Within r²SCAN, Ni4Pt4Ga(101) (I4/mmm) is found to have a surface formation energy of 2.09 J m⁻². Within r²SCAN, Co(i) in ordered In0.75Al0.25N (Cm) is found to have an excess volume of the cell with one added Co atom over the pristine cell of 16.1 Å³ and a change in the cell's net magnetic moment due to a single cobalt interstitial of 1.47 μB. Within r2SCAN with spin-orbit coupling, PbYCuS3 (Pnma) is found to have a r2SCAN spin splitting at the valence band maximum of 0.000 meV, a coefficient of the k-linear term in the valence-band-edge spin splitting calculated with r2SCAN of 0.00 eV Å, a r2SCAN Rashba fraction of the VBM spin texture of 0.00 %, a r²SCAN spin-splitting energy ΔE at the CBM of 0.000 meV and a r2SCAN k-linear spin-splitting coefficient at the CBM of 0.00 eV Å. Within r²SCAN, ordered Mg0.5Hg0.5Te (I-42d) is found to have a D_calc of 5.76 g/cc, an E_compound − E_competing phases of 14 meV atom⁻¹ and a cohesive energy (E_coh) of 2.29 eV atom⁻¹.